Within ωB97M-V//r2SCAN+rVV10, H2S adsorbate on a bare silicon (100) substrate, p(2×2) buckled-dimer surface (adsorbed without dissociation, 0.85/nm²) (remark: the same calculation in r2SCAN+rVV10 missed its lab check; at best metastable, as a reacted form is lower in r2SCAN+rVV10) is found to have an adsorption energy (negative if bound) of -0.98 eV.
Ga(tBu)3 adsorbed on α-cristobalite SiO2(101) with 4.9 single silanols per nm² (adsorbed without dissociation, 0.61/nm²) was studied in RPBE-D3//r2SCAN+rVV10 (remark: the same calculation in r2SCAN+rVV10 missed its lab check), where its adsorption energy (negative if bound) equals -0.85 eV.
the NO/m-HfO2(-111) adsorption system, fluorinated surface with 18.3 fluorine atoms/nm² (adsorbed without dissociation, 0.76/nm²) was studied in rev-vdW-DF2//r2SCAN+rVV10 (remark: not checked against measurements; the surface is metastable, as it has a lower form), where its adsorption energy (negative if bound) equals -0.34 eV.
Al(CH3CH(CH2)CH3)2(acac) adsorbed on Al/Sc-terminated Al3Sc(111) (acac: acetylacetonate) was studied in optB88-vdW//rev-vdW-DF2 (remark: the same calculation in rev-vdW-DF2 missed its lab check), where its adsorption energy E_ads (negative = bound) equals -1.73 eV and its formation energy w.r.t. Al(s) + CH4(g) + H2O(g) + H2(g) equals 6.40 eV.
Within r2SCAN+rVV10, HNEtMe adsorbed on Ru(0001), with a quarter layer of O in hcp hollows (2×2) (adsorbed without dissociation, 0.99/nm²) (remark: not checked against measurements) is found to have an adsorption energy (negative if bound) of -1.66 eV.
adsorbed MoF6 on a bare α-Al2O3 (0001) surface (adsorbed without dissociation, 0.73/nm²) was studied in RPA+rSE@PBEsol//r2SCAN+rVV10 (remark: not checked against measurements; partly dissociated, with a bond stretched by over 18%; at best metastable, as a reacted form is lower in r2SCAN+rVV10; a bond of the surface opens), where its adsorption energy (negative if bound) equals -2.02 eV.
Mo(CO)6 adsorbed on bare anatase TiO2(101) (coverage 0.86 per nm², intact) was studied in RPBE-D3//r2SCAN+rVV10 (remark: not checked against measurements), where its adsorption energy (negative if bound) equals -0.55 eV.
CO adsorbed on Al-terminated Al3Ti(110) was studied in RPBE//rev-vdW-DF2 (remark: the same calculation in rev-vdW-DF2 missed its lab check), where its adsorption energy E_ads (negative = bound) equals -0.80 eV and its formation energy referenced to gas-phase CH4, H2O and H2 equals 1.92 eV.